Calculated properties

| Formula | Space group | Method | Result |
|---|---|---|---|
| GdRuCu | Imma, #74 | r²SCAN | net magnetization 1.62 T; spin polarization ratio at the Fermi level -4 % |
| Ra3Tc2O9 | R-3m, #166 | r²SCAN | net magnetization 0.11 T; spin polarization ratio at the Fermi level 100 % |
| Ni4Sn | Imma | r²SCAN | net magnetization 0.27 T; spin polarization ratio at the Fermi level -39 % |
| Gd4BC2Br3 | P21/m, #11 | r²SCAN | net magnetization 1.56 T; spin polarization ratio at the Fermi level 50 % |
| Y5Re2O12 | C2/m, #12 | r²SCAN | net magnetization 0.047 T |
| HfMnFe4 | F-43m, #216 | r²SCAN | net magnetization 1.67 T; spin polarization ratio at the Fermi level 3 % |
| Sc5CoIr4 | P4/mmm, #123 | r²SCAN | net magnetization 0.032 T; spin polarization ratio at the Fermi level 33 % |
| HfV3O9 | Cc, #9 | r2SCAN+U | net magnetization 0.053 T |
| CrCl3·6H2O | R-3c, #167 | r2SCAN+U+rVV10 | net magnetization 0.15 T |
| NiPd3Cu4 | P4/mmm, #123 | r²SCAN | net magnetization 0.077 T; spin polarization ratio at the Fermi level -51 % |
| Tl2MnBr4Cl | P4/mmm, #123 | r2SCAN+U+rVV10 | net magnetization 0.19 T; spin polarization ratio at the Fermi level 100 % |
| FeIr4CuGa2 | P4/mmm | r²SCAN | net magnetization 0.48 T; spin polarization ratio at the Fermi level -10 % |
| BaMoF7 | P21/m, #11 | r2SCAN+U | net magnetization 0.090 T |
| CeZrMoO6 | P42nm, #102 | r2SCAN+U | net magnetization 0.19 T |